Simulation summary

(010) Ag2SiTe3 surface in Cc, slab thickness = 6.6 Å by r2SCAN meta-GGA → ionisation energy 5.38 eV
Pt8Sb in C2/m by r2SCAN meta-GGA → atomic volume 15.8 A^3/atom
Cu2ZrS3, sulfur-site iodine (next to 2 Cu and 2 Zr) in a sheet, substituted fraction x = 1/18 by HSE06 hybrid DFT (remark: doubtful) → vacuum work function 4.50 eV
face-centered cubic Pt by DFT-LDA → average DOS within approximately ±0.2 eV of the Fermi level 1.835 states/eV per atom, Fermi velocity averaged over the Fermi surface 4.224 10⁵ m/s